Crystal & Space group & Functional & Remark & Energy of mixing from BaAg3In and BaCu3In in the I4mm structure [meV/atom] \\
\hline
InAgCu2Ba & #107 & SCAN+rVV10 & doubtful: it includes the strain energy of another functional's geometry & -3.656 \\